Simulation summary

Mg2AsP7 [P1] by r2SCAN meta-GGA → volume 20 Å³/atom
Cu2Pt3 [R-3m], at 8 GPa by DFT (PBEsol) → volume 13 Å³/atom
HgCd3S2Te2 [P3m1] by HSE06 hybrid DFT → volume 30 Å³/atom
Mo3Nb [Immm], at 8 GPa by PET-OMAD-S (machine-learned potential) → volume 15 Å³/atom
Sr5BaS2Se4 [Cm] by r2SCAN meta-GGA → volume 31 Å³/atom
Ga2NSb [Pmc21], -1.2% axial strain in the [100] direction by r2SCAN meta-GGA → volume 19 Å³/atom
Hg4SeTe3 [P3m1] by revPBE0 → volume 35 Å³/atom
Ba2MnZn2Sb2O2 [I4/mmm] by PET-OMat-S (machine-learned potential) → volume 22 Å³/atom